α-cristobalite SiO2(001) surface, t_film = 8.9 Å; PW91 (remark: doubtful: it includes the strain energy of another functional's geometry); surface energy σ 1.94 J m⁻² [experiment: SiO2 (phase not stated): mean surface energy 0.3 J/m²]
As1 In3 P2(100) surface (space group #119), t_film = 4.3 Å; PBE; surface energy σ 0.42 J m⁻²